DFT results

compound & symmetry & case & theory & remark & result \\
\hline
Ru5Ni3 & P-6m2 & (11-20) surface, 5.3 Å film & GAM & - & work function φ 4.26 eV \\
WCoNi2 & I4/mmm & (100) surface, 7.0 Å film & HSE03 & doubtful: it includes the strain energy of another functional's geometry & γ_surf 3.02 J/m² \\
BaBF5 (100) & Pmn2_1 & film thickness 12.4 Å & r²SCAN & - & γ_surf 0.42 J/m² \\
Sr2SnO4 (distrontium stannate) & P4_2/ncm & K substitutional on Sr (KSr), substituted fraction x = 1/8 & r²SCAN & - & cell length a 5.784 Å; lattice constant c 12.57 Å; mean dopant-site bond length (CN = 7) 2.790 Å; ΔV_atom/V_atom 0.951 % \\
Ba2PtZn3Ga4 & P-4m2 & neutral Ba interstitial (Ba_{i}), 30-atom simulation cell & SOGGA11 & - & electronic density of states near the Fermi level (within about 0.4 eV) 0.500 states/eV per atom \\
KNbO3 & Amm2 & Ru substituting for Nb, 1 in 8 & r²SCAN & - & ΔE_sub 7.07 eV \\
melilite-type distrontium zinc disilicate & - & - & HSE & - & theoretical max. energy gap near E_F 5.798 eV; theoretical E_gap (HOMO-LUMO) 5.798 eV \\
Ba4Se3Te & Pmmm & - & r²SCAN & doubtful & average electron effective mass 0.41 m_0 \\